Computed values

methylated amorphous SiO2 (a model of SiOCH), with 2.8 Si-CH3 and 1.4 OH per nm², NH3 adsorbed on a full inhibitor layer of (dimethylamino)trimethylsilane (bound by SiMe3(NMe2) + H* → SiC3H9* + C2H7N; 0.7 per nm²), 1.45 nm² cell
functional: r2SCAN+rVV10
remark: this method missed its lab check on layers' densities and losses; one patch of a glass that a learned potential made; the slab may have a lower form
molecular adsorption energy (negative if bound): -0.36 eV

amorphous Si₃N₄ with 4.3 NH₂ and 4.3 NH per 100 Å² of surface, (ethylcyclopentadienyl)(pyrrolyl)ruthenium adsorbed, 1.16 nm² surface unit cell
functional: ωB97M-V//r2SCAN+rVV10
remark: not checked against measurements; one patch of a glass that a learned potential made; the slab has a lower form
molecular adsorption energy (negative if bound): -1.06 eV

1 ML H(fcc)/Ru(0001), HfCl4 adsorbed, 1.01 nm² surface unit cell
functional: optB88-vdW//r2SCAN+rVV10
remark: not checked against measurements
molecular adsorption energy (negative if bound): -0.54 eV

amorphous Al₂O₃ surface with an OH density of 7.2 nm⁻², HfCl4 adsorbed on a full inhibitor layer of bis(dimethylamino)dimethylsilane (bound by SiMe2(NMe2)2 + H* → SiC4H12N* + C2H7N; 1.8 per nm²), 1.11 nm² surface unit cell
functional: ωB97M-V//r2SCAN+rVV10
remark: not checked against measurements; includes a rearrangement of the surface; one patch of a glass that a learned potential made; the slab has a lower form
molecular adsorption energy (negative if bound): -1.76 eV

TiN(111) covered by a complete O layer continuing the N sublattice, with H on one third of the O atoms, MoO2Cl2 adsorbed on a full inhibitor layer of trimethoxy(propyl)silane (bound by Si(nPr)(OMe)3 + H* → SiC5H13O2* + CH4O; 1.8 per nm²), 1.62 nm² surface unit cell
functional: r2SCAN+rVV10
remark: not checked against measurements; the adsorbed precursor is ionized, so this holds only at about one per cell
molecular adsorption energy (negative if bound): -0.92 eV

bare W(110), HfI4 adsorbed on a full inhibitor layer of ethanol (bound by EtOH → C2H5O* + ½ H2; 6.7 per nm²), less one molecule per cell,, 1.48 nm² cell
functional: r2SCAN+rVV10
remark: not checked against measurements; the reference layer relaxed to a lower form
molecular adsorption energy (negative if bound): -0.56 eV

amorphous HfO₂ surface with an OH density of 6.7 nm⁻², tetrakis(dimethylamido)zirconium adsorbed, 1.19 nm² surface unit cell
functional: optB88-vdW//r2SCAN+rVV10
remark: not checked against measurements; one patch of a glass that a learned potential made
molecular adsorption energy (negative if bound): -1.16 eV